Formula, Case, Theory, Remark, log10[uptake rate on W(110) / uptake rate on SiO2] at 150 °C
bare W(110) as against amorphous SiO2 with 4.1 × 10¹⁴ OH/cm², "initial uptake of tricarbonyl(trimethylenemethane)ruthenium after the inhibitor (dimethylamino)trimethylsilane (100 Pa; a layer with a one-molecule gap in each cell wherever it stays), precursor at 10 Pa", transition-state theory on optB88-vdW//r2SCAN+rVV10 (no better than guessing on published processes), "r2SCAN+rVV10 missed its lab check on sticking probabilities; first steps on ideal surfaces, not a film's selectivity; one patch of a glass that a learned potential made; the reference surface relaxed to a lower form; the slab has a lower form; this approach missed its lab check on selectivity; uptake on SiO2 is rough; uptake on W(110) may be too high", 15.8